Computed values

compound & system & method & interatomic distance r(Ga-O) for the bond to the departing group [Å] & unsigned wavenumber of the imaginary mode [1/cm] & length of the partially formed Ga-O bond [Å] & angle between the incoming and leaving groups at the reaction center [°] \\
\hline
the first transition state in the aqueous cleavage of the Ga-O bond of Ga(OH)2(H2O)-OSi(OH)3 (a cluster model of a silicate of Ga) by H3PO4 & 3 further explicit waters, etchant at 1 mol/L, a path on which the metal first binds the new group; at this point: Ga-O forms and H transfer & B3LYP-D4/C-PCM & 1.827 & 587 & 3.196 & 73 \\